Simulation summary

Crystal  Space group  Method  Static dielectric constant ε$_{0}$
Sb2Se2S  P21/m  PBEsol  71.2
WNb$_{3}$ScSe$_{8}$  P6$_{3}$/mmc  r2SCAN  16.9